Simulation summary

Task: estimate the DFT (r2SCAN) result for Fe4Rh3Ir [Pmmm].
Answer: net spin moment 2.20 μB/atom

Task: estimate the r²SCAN+rVV10 result for Br6CsIn2Pu [P1, #1].
Answer: net spin moment 0.50 μB/atom

Task: estimate the DFT (r2SCAN) result for B14MgV [Imma, #74].
Answer: net spin moment 0.00 μB/atom

Q: What does r²SCAN+U give for BiO3V [P21/c, #14]?
A: The net spin moment is 0.00 μB/atom.

Task: estimate the DFT (r2SCAN) result for Al3Hf2Ru [P63/mmc, #194].
Answer: net spin moment 0.07 μB/atom

Q: What does r²SCAN+U+rVV10 give for Cl6MnTlV [C2, #5]?
A: The net spin moment is 0.78 μB/atom.

Q: What does DFT (r2SCAN) give for Ir5NiRh6 [Cmmm, #65]?
A: The net spin moment is 0.00 μB/atom.

Q: What does DFT (r2SCAN) give for Sc3MgIn [Cmcm]?
A: The net spin moment is 0.16 μB/atom.